First-principles data

triclinic FO4RhS in P-1, triclinic, mobile holes (h⁺) by HSE06 + spin-orbit coupling => Seebeck coefficient at 900 K (doping 1e+18 per cm³) 826 μV/K, Seebeck coefficient at 900 K (doping 1e+19 per cm³) 628 μV/K, Seebeck coefficient at 900 K (doping 1e+20 per cm³) 430 μV/K, Seebeck coefficient at 900 K (doping 1e+21 per cm³) 234 μV/K